Simulation summary

rev-vdW-DF2 gives InNbS2 (space group P-6m2, hexagonal) a density of 5.42 g/cm³, an energy above competing phases of -19 meV/atom and a states at Fermi level of 0.38 per eV per atom.
r2SCAN meta-GGA predicts that Li2ScAl (space group Fm-3m, cubic) has a density of 2.12 g/cm³, an energy above competing phases of 72 meV/atom, a cohesive energy of 2.86 eV/atom and a states at Fermi level of 0.24 per eV per atom.
r2SCAN meta-GGA predicts that titanium(IV) oxide (space group P2/m, monoclinic) has a density of 4.06 g/cm³, an energy above competing phases of 39 meV/atom and a cohesive energy of 6.74 eV/atom. As measured, TiO2 (phase not stated) has a cohesive energy of 456 kcal/mol, or 6.59 eV per atom (total bonding energy per mole of formula units). As measured, TiO2 (rutile, P42/mnm) has a density of 4.23 g/cm³ (natural mineral).
r2SCAN meta-GGA gives K4Ca3(CO3)5 (space group P-62m, hexagonal) a density of 2.34 g/cm³ and a cohesive energy of 5.54 eV/atom.
r²SCAN+rVV10 gives ordered Na0.5Li0.5F (space group R3m, rhombohedral) a density of 2.48 g/cm³, an energy above competing phases of 131 meV/atom and a cohesive energy of 4.09 eV/atom.
r²SCAN+D4 gives Te2SeO7 (space group P-1, triclinic) a density of 4.67 g/cm³ and an energy above competing phases of 103 meV/atom. In the lab, Te2SeO7 (Pmn21) shows a density of 4.85 g/cm³ (X-ray diffraction).
r²SCAN+D4 gives NH4GeBr3 (space group R3m) a density of 3.08 g/cm³ and an energy above competing phases of 12 meV/atom.
r2SCAN meta-GGA predicts that defect chalcopyrite zinc aluminum telluride has a density of 4.81 g/cm³, an energy above competing phases of -15 meV/atom and a cohesive energy of 3.11 eV/atom. In the lab, ZnAl2Te4 (I-4) shows a density of 4.95 g/cm³ (defect chalcopyrite, structure uncertain).